| Crystal | Space group | Case | Method | Result |
|---|---|---|---|---|
| V2CO | R-3m | - | WC | density of states at the Fermi level 0.521 states/eV per atom; mean Fermi velocity 4.199 10⁵ m/s |
| FeNiB2 | Pmn21 | - | PET-MAD-S 1.6 (machine-learned potential) | volume 7.7 Å³ per atom |
| CuCo | P3m1 | -1% isotropic strain within the (0001) plane | DFT-PBE | lattice constant a 2.485 Å; lattice constant c 16.96 Å; density 8.966 g/cm³; mean distance to the nearest neighbour 2.471 Å; shortest distance from Cu to its first shell of neighbours 2.485 Å; longest distance from Cu to its first shell of neighbours 2.593 Å |
| CdAl4O7 | C2/c | +2.4% uniaxial strain along [100] | rSCAN | calculated smallest direct gap 3.783 eV |
| InH2F | P4/mmm | - | DFT-PBE | density of states within about 0.2 eV of the Fermi level 0.070 states/eV per atom |
| GePb4C | P3m1 | - | DFT-PBEsol | formation energy 0.56 eV per atom |
| Sr2SnZrO6 | P4/mmm | at 3 GPa | DFT-PBE | calculated smallest direct gap 4.105 eV |
| SbBN2 | R32 | at 12 GPa | DFT (LDA) | calculated band gap 0.00 eV |